spinel cadmium indium selenide [Fd-3m, #227] by hybrid DFT (HSE06) (remark: doubtful: the step to a band edge, which was taken from another method's bands, may not hold here) → computed bandgap energy 0.91 eV [experiment: CdIn2Se4 (phase not stated): band gap = 1.51 eV (indirect)]
HfSnO4 [Cmmm, #65] by GW (G0W0 from PBE) → computed bandgap energy 3.72 eV
Ga4P2AsSb [Amm2, #38], -3% strain applied along the [100] axis by DFT (PBE) → computed bandgap energy 0.00 eV
cubic AlLaO3 [Pm-3m, #221], +2% strain applied along the [110] axis by DFT (PBEsol) → computed bandgap energy 3.21 eV [experiment: unstrained AlLaO3 (perovskite, R-3c): band gap = 5.6 eV]
rutile hafnium(IV) oxide, ε = +3% along [110], all other strain components zero by HSE03 → computed bandgap energy 5.16 eV [experiment: unstrained HfO2 (phase not stated): band gap = 5.5 eV (bulk)]
ZrMoSiGe [Pmmm, #47] by DFT-LDA → computed bandgap energy 0.00 eV
Pb3Si5 [P3m1, #156], shear strain of +4.5% between the [11-20] and [1-100] directions by DFT (PBE) → computed bandgap energy 0.00 eV
InGa2P2As [P3m1, #156], at 6 GPa by rev-vdW-DF2 → computed bandgap energy 0.24 eV